DFT results

Formula  Functional  Remark  Result
Pb0.5Sr0.5HfO3/Pb0.5Ca0.5ZrO3 interface (substrate: KTaO3(001))  a dielectric-dependent hybrid + SOC  this method failed a lab check: barrier for electrons  conduction band discontinuity ΔEc (positive if higher in Pb0.5Ca0.5ZrO3) 0.795 eV
crystalline Os on amorphous ZrO2  r2SCAN  a learned potential made the glass  vacuum work function of the electrode cleaved from the insulator 5.292 eV; W_sep (unrelaxed) 1.469 J/m2